Simulation summary

With r2SCAN+rVV10 with HSE06 band edges, we obtain for a film of RuO2 (101) (P42/mnm) on InGaN2 (110) (Pmc21) [wurtzite (10-10)] (remark: this method failed a lab check: a barrier's change between two metals on one substrate) a barrier height ΦBn of 0.69 eV and a barrier height ΦBp of 0.91 eV.
With r²SCAN, we obtain for a CaSi contact on Ga2AsSb (001) an interfacial energy per unit area (γ_int) of -0.39 J m-2.